Simulation summary

compound	case	functional	net moment [μB per atom]
FePd2Cu	(100) film, about 8 Å thick ({110} on the underlying tetragonal axes), with Ni for the outermost Cu	r²SCAN	1.12